RPBE ΔSCF on r²SCAN+rVV10 geometries predicts that a surface Mo atom (bonded to 10 Mo, and to In of the adsorbate; 0.1 Å below the adsorbate-free surface's top heavy atom; one of 2 alike) beside the adsorbed product of the step InMe3 → InMe2* + Me* on clean Mo(110) (coverage 0.89 per nm²) (remark: its lab check passed, but had no case like this; the product may have lower forms) has a BE(Mo 3d5/2) relative to the Fermi edge with single-line experimental calibration of 227.52 eV and a Mo 3d5/2 relative binding energy (substrate line set to zero) of -0.38 eV.